Calculated properties

r²SCAN on r²SCAN+rVV10 geometries run on hydroxylated monoclinic HfO2(-111), with 2.3 terminal OH and 2.3 bridging OH per nm², surface O atom (bonded to 2 Hf, and to Ru of the adsorbate; 0.7 Å below the adsorbate-free surface's top heavy atom) beside the adsorbed product of the step O-H* + Ru(EtCp)(dmpd) → O-Ru(EtCp)* + Hdmpd (dmpd = 2,4-dimethylpentadienyl), coverage 0.76 per nm² (remark: the product may have lower forms) finished: Bader atomic charge q(O) in the electronic ground state = -1.21 e, QTAIM charge of O in the presence of the core hole, including the hole's charge = -0.76 e
DFT (r2SCAN) run on am-InGaZnO4, Zn atom (bonded to 4 O; 3.97 Å from the defect) at an O vacancy holding two H (charge 0; as two H on metals; the missing O was bonded to 1 In, 1 Ga and 1 Zn; nearest metals Ga at 1.9 Å, Zn at 2.3 Å, In at 2.5 Å, Ga at 2.8 Å and Ga at 3.1 Å) (remark: such values missed their lab check; a learned potential made the glass; includes a lasting rearrangement of the glass) finished: ⁶⁷Zn NQCC (C_Q) = 22.6 MHz, quadrupole asymmetry parameter η = 0.66
ωB97M-V/SMD//B3LYP-D4 with no outer waters and a literature proton hydration energy run on deprotonation of [Pb(NH2OH)(H2O)5]²⁺ in water to give [Pb(NH2OH)(OH)(H2O)4]⁺ and H⁺, ligand, in any protonation state: hydroxylamine (remark: this method missed its lab check; the method's mean absolute error on like measurements is 4.1 log units) finished: −log₁₀ Ka (T = 25 °C) = 5.6, standard Gibbs energy of reaction (ΔrG°) at 25 °C = 32.1 kJ mol⁻¹
LAK run on LaPtSn (No. 189), r2SCAN lattice parameters and atomic positions finished: G/A (ballistic) across (0001) = 0.214 ×10¹⁵ S/m², G/A (ballistic) across (10-10) = 0.0968 ×10¹⁵ S/m², G/A (ballistic) across (11-20) = 0.0997 ×10¹⁵ S/m², G/A (ballistic) across (10-11) = 0.197 ×10¹⁵ S/m²
PBE0-D3(BJ)/SMD//B3LYP-D4 with no outer waters run on reaction [Fe(NH2OH)(H2O)5]²⁺ + NH2OH ⇌ [Fe(NH2OH)2(H2O)4]²⁺ + H2O in aqueous solution, ligand, in any protonation state: hydroxylamine (remark: the same calculation in ωB97M-V/SMD missed its lab check; the method's mean absolute error on like measurements is 8.8 log units) finished: log stability constant (log₁₀ K) at 25 °C = 1.2
r²SCAN+rVV10 run on Hf(OMe)4 adsorbed on bare Co(0001), coverage 0.68 per nm², intact finished: surface deformation energy = 0.55 eV, E_def(adsorbate) = 1.85 eV, interaction term of the adsorption energy, with adsorbate and surface in their deformed geometries = -4.53 eV, nonlocal correlation contribution to the adsorption energy (dispersion) = -0.90 eV
rev-vdW-DF2 run on (0001)-oriented α-Al2O3 with a hydroxylated surface (15.3 bridging OH sites/nm²), band of the antisymmetric Mo-F stretch of F bonded to Mo (mixed with the bend of OH bonded to two Al; 2 modes per cell) at the reacting site before the step O-H* + O-MoF5* → (O)2MoF4* + HF (earlier: MoF6 binds at O-H and loses F as HF), 1.4 nm² per periodic cell (remark: such values missed their lab check in r2SCAN+rVV10; less sure, as it couples to atoms that were held) finished: mean harmonic wavenumber weighted by IR intensity = 598 cm-1
HSE06 on r²SCAN+rVV10 geometries run on vacancy-compensated P42/nmc ZrO2 with 6.25 cation% Y and 1.56% of the O sites empty (dopants filling adjacent cation layers in sequence, layer normal along c of the polar phase), variable-cell relaxation to zero stress, Zr30Y2O63 supercell (remark: not checked against measurements) finished: E_HOMO − E_HOMO(polar Pca2_1 phase), anion-aligned = -0.12 eV, ΔEC relative to the polar Pca21 phase (aligned at the anions) = 0.30 eV
rev-vdW-DF2 run on benzotriazole adsorbed on Ru(0001), with a quarter layer of O in hcp hollows (2×2), coverage 0.99 × 10¹⁴ cm⁻², molecular state (remark: not checked against measurements) finished: Ead (negative values indicate attraction to the surface) = -1.73 eV
scalar-relativistic ωB97M-V run on an isolated pair of neutral Cr and Bi atoms, lowest electronic state found, head-on collision, by centre-of-mass energy (remark: not checked against measurements; lacks spin-orbit coupling, which matters here) finished: r_min at 1 eV = 2.060 Å, r_min at 3 eV = 1.937 Å, r_min at 10 eV = 1.720 Å, r_min at 30 eV = 1.469 Å, r_min at 100 eV = 1.173 Å
transition-state theory on r²SCAN+rVV10 (no better than guessing on published processes) run on 2×1 reconstruction of Si(100) saturated with one H per dimer atom, compared against amorphous SiO2 carrying 4.1 OH per nm², initial uptake of tricarbonyl(trimethylenemethane)ruthenium after the inhibitor trimethoxy(propyl)silane (100 Pa; a full layer wherever it stays), precursor pressure of 10 Pa (remark: this method missed its lab check on sticking probabilities; first steps on ideal surfaces, not a film's selectivity; one patch of a glass that a learned potential made; the limits are for a further step that takes 1 s or no time; the reference surface relaxed to a lower form; the slab has a lower form; this approach missed its lab check on selectivity; uptake on H-terminated Si is rough) finished: lower-limit uptake-rate ratio of hydrogen-passivated silicon to SiO2 at 250 °C (log10 scale) = -7.7, lower-limit uptake-rate ratio of hydrogen-passivated silicon to SiO2 at 350 °C (log10 scale) = -6.6, upper bound on log₁₀[r_uptake(H-terminated Si)/r_uptake(SiO2)] at T = 250 °C = -6.2, upper bound on log₁₀[r_uptake(H-terminated Si)/r_uptake(SiO2)] at T = 350 °C = -3.3
DD-RSH-CAM run on B4C (Cm), interstitial Cr (remark: a lower state may be missing; this method missed its lab check on levels) finished: emission FWHM at room temperature for electron capture in charge state +2 = 0.31 eV